Crystal, Space group, System, Theory, Remark, Result, experimental value
(110)-oriented diamond cubic Si surface, #227, "hydrogen-terminated film, 3.8 Å thick", DFT-PBEsol, -, E_vac − E_VBM 5.08 eV, -
(11-20)-oriented CaFCl surface, #194, 5.9 Å thick, PBE+D3(BJ), -, E_vac − E_CBM 1.15 eV, -
CdZnSe2, Pmc21, -, DFT-PBE, -, lattice parameter a 4.192 Å; lattice parameter b 7.326 Å; cell length c 6.906 Å, -
GeSi2, C2/m, "neutral H interstitial, 36-atom cell, Si-rich", DFT-PBE, -, defect formation enthalpy ΔHf 1.35 eV, -
(11-20)-oriented SnMgSTe surface, #160, 10.1 Å thick, DFT (LDA), -, E_surf 0.54 J/m^2, -
ordered LiTa0.5Nb0.5S3, #146, "neutral Li vacancy (V_Li) (site 1 of 2), supercell of 30 atoms", DFT (LDA), doubtful, calculated largest gap near EF 0.867 eV, -
(11-20)-oriented TaMoW2N4 surface, #156, 4.3 Å thick, DFT-r2SCAN, doubtful: it includes the strain energy of another functional's geometry, E_surf 2.83 J/m^2, -
MgZn5O6, P31m, -, HSE06@PBE, -, calculated E_gap 2.86 eV, -
(010)-oriented ordered Sn0.5Si0.5O2 surface, #65, 13.0 Å thick, PBEsol+D3, doubtful: it includes the strain energy of another functional's geometry, E_surf 1.50 J/m^2, -
SiAs2O7, #176, -, HSEsol, -, calculated E_gap 5.29 eV, -
Al2NiTi3Zr2Hf, #38, -, SevenNet-0 (machine-learned potential), -, Hill shear modulus 17.44 GPa; Young's modulus (Voigt–Reuss–Hill average) 49.48 GPa; maximum zone-centre vibrational frequency of the computational cell 276.3 cm-1; formation energy referenced to the Amm2 phases of Hf3Ti3NiAl2 and Zr3Ti3NiAl2 9.399 meV/atom, -
SnIn2MgN4, #6, -, MACE-MPA-0 (machine-learned potential), -, bulk modulus 123 GPa, -
antiperovskite Sc3AlC, Pm-3m, -, DFT-PBEsol, -, N(E) within ~0.4 eV of EF 0.373 states/eV per atom, -
SnMgO3, #155, -, DFT-PBE, -, average high-frequency dielectric constant 4.020; n∞ (orientational average) 2.005; ne − no 0.020, -
ordered WSe0.5Te1.5, #6, "neutral Se vacancy (V_Se) (site 1 of 2), supercell of 24 atoms", r2SCAN+D3(BJ), -, N(E) within ~0.4 eV of EF 0.300 states/eV per atom, -
2H-AlP, -, -, DFT-PBE, -, calculated largest gap near EF 1.948 eV; calculated HOMO-LUMO gap 1.948 eV, AlP (F-43m): band gap 2.5 eV (0 K)